zinc-blende InAs (F-43m, no. 216), point defect Zn_i, +2 charge state, 1 × 10²⁰ defects per cm³, excluding phonon scattering by free carriers by PBEsol (partly with r²SCAN force constants) + T-matrix and Boltzmann transport (remark: the same calculation in r2SCAN missed its lab check on dopants that give free carriers; the defect's scattering is probably a little low; the host's gap nearly or wholly closes in this functional) → relative reduction in κ_ph (300 K) 39 %, extra thermal resistivity at room temperature 31 m K/kW
wurtzite ZnO, point defect Fe_i, defect conc. 1E20/cm3, q = +2, 4 unpaired e⁻, directional avg., excl. free-carrier scattering by HSE06 (partly with r²SCAN force constants) + T-matrix and Boltzmann transport (remark: the same calculation in r2SCAN missed its lab check on dopants that give free carriers; the defect's scattering is probably a little low; leaves out scattering by the defect's spin or reorientation) → relative reduction in κ_ph (300 K) 47 %, extra thermal resistivity at room temperature 17 m K/kW
3C-SiC (F-43m), W on Si's site, charge +1, 1 unpaired electron, no free-carrier scattering, 1e20 defects/cm³ by HSE06 (partly with r²SCAN force constants) + T-matrix and Boltzmann transport (remark: the same calculation in r2SCAN missed its lab check on dopants that give free carriers; the defect's scattering is probably a little low; leaves out scattering by the defect's spin or reorientation; from a small supercell, whose images affect the defect strongly; the force constants are rough) → relative reduction in κ_ph (300 K) 71 %, extra thermal resistivity at room temperature 4.6 m K/kW
diamond-cubic Ge (Fd-3m, no. 227), point defect Cr_i, defect charge +1, spin moment 5 μ_B, concentration 1·10²⁰ cm⁻³, neglecting scattering by free electrons and holes by HSE06 (partly with r²SCAN force constants) + T-matrix and Boltzmann transport (remark: the same calculation in r2SCAN missed its lab check on dopants that give free carriers; leaves out scattering by the defect's spin or reorientation) → relative reduction in κ_ph (300 K) 31 %, extra thermal resistivity at room temperature 6.7 m K/kW
rhombohedral zinc indium gallium oxide ZnInGaO4 (R3m, no. 160), point defect Ir_Zn, ordered host, defect charge +3, defect density 1E20/cm³, carrier scattering of phonons omitted, direction-averaged by r²SCAN + T-matrix and Boltzmann transport (remark: this method missed its lab check on dopants that give free carriers; the defect's scattering is probably a little low; the real, disordered material conducts heat much less well; probably a little high, from the phonon mesh) → relative reduction in κ_ph (300 K) 33 %, extra thermal resistivity at room temperature 21 m K/kW